Calculated properties

the gas-phase reaction SiF3(NSi2H6) → SiF3 + NSi2H6 (NSi2H6: disilylamido) was studied in a collision-limit estimate on CCSD(T)//PBE0-D3(BJ) (remark: not checked against measurements), where its log10 of the upper limit to the high-pressure-limit rate constant (s⁻¹) at 200 °C equals -38.1, its log10 of the upper limit to the high-pressure-limit rate constant (s⁻¹) at 300 °C equals -28.1 and its log10 of the upper limit to the high-pressure-limit rate constant (s⁻¹) at 400 °C equals -21.0. the gas-phase reaction SiCl2(NH2Me) → SiCl2 + MeNH2 was studied in a collision-limit estimate on CCSD(T)//PBE0-D3(BJ) (remark: not checked against measurements), where its log10 of the upper limit to the high-pressure-limit rate constant (s⁻¹) at 200 °C equals 6.3, its log10 of the upper limit to the high-pressure-limit rate constant (s⁻¹) at 300 °C equals 8.3 and its log10 of the upper limit to the high-pressure-limit rate constant (s⁻¹) at 400 °C equals 9.7.